Calculated properties

Task: estimate the r2SCAN+rVV10 result for beta-NaFeO2-type magnesium silicon nitride(0 1 0).
Answer: surface energy γ 2.35 J/m^2

Task: estimate the DFT-r2SCAN result for MnCo4Pb6(1 1 0) (Cm, #8).
Answer: surface energy γ 0.34 J/m^2

Task: estimate the r2SCAN+rVV10 result for As2TeS2(1 0 0) (C2/m, #12).
Answer: surface energy γ 0.20 J/m^2

Task: estimate the DFT-r2SCAN result for Nb4GaC2(1 3 1) (Cmcm, #63).
Answer: surface energy γ 2.40 J/m^2

Q: What does DFT-r2SCAN give for Ti3ZnN(1 0 0) (Pm-3m, #221)?
A: The surface energy γ is 1.95 J/m^2.

Task: estimate the DFT-r2SCAN result for NaBaBi(20-21) (P-62m, #189).
Answer: surface energy γ 0.53 J/m^2

Q: What does DFT-r2SCAN give for the (101) surface of In2GeS (I-42d)?
A: The surface energy γ is 0.62 J/m^2.

Q: What does r2SCAN+D4 give for the (1 1 -2) facet of carbon tetrafluoride (CF4) (C2/c, #15)?
A: The surface energy γ is 0.07 J/m^2.

Task: estimate the DFT-r2SCAN result for Ti3Nb2Ge3(10-10) (P6_3/mcm, #193).
Answer: surface energy γ 2.03 J/m^2

Q: What does DFT-r2SCAN give for the (01-12) surface of Mg3Rh3Ge (R-3m)?
A: The surface energy γ is 1.62 J/m^2.

Task: estimate the DFT-r2SCAN result for Ti5AlSb2(1 1 0) (I4/mcm, #140).
Answer: surface energy γ 1.51 J/m^2

Q: What does DFT-r2SCAN give for half-Heusler LiInGe(2 1 1) (F-43m, #216)?
A: The surface energy γ is 0.82 J/m^2.